NiSi$_{2}$ (amorphous), prepared by melt quenching, static atoms
functional: PBEsol + Kubo-Greenwood
remark: the same calculation in r2SCAN missed its lab check on glasses; such Si-rich glasses come out far too low; a learned potential made the glass
zero-temperature resistivity: 148 μΩ-cm

TiN (space group Fm$\bar{3}$m), random vacancies on the Ti sublattice, 2.9 defects per 100 lattice sites, i.e. 6% of the Ti sublattice, static lattice, directionally averaged
functional: r²SCAN + Kubo-Greenwood on PBEsol geometries
remark: not checked against measurements
ρ$_{0}$: 24.3 μΩ-cm
residual resistivity per unit defect concentration: 8.4 μΩ cm per % of sites